Simulation summary

CH<sub>3</sub>C(CH)OH on Ru(0001) by rev-vdW-DF2 -> nearest surface Ru distance from adsorbate C 2.04 angstrom, nearest surface Ru distance from adsorbate O 2.29 angstrom, length of the longest C-H bond within the adsorbed species 1.14 angstrom, max. C-C bond length (adsorbate) 1.50 angstrom, d_C–O of the adsorbed species 1.45 angstrom, d_O–H of the adsorbed species 0.98 angstrom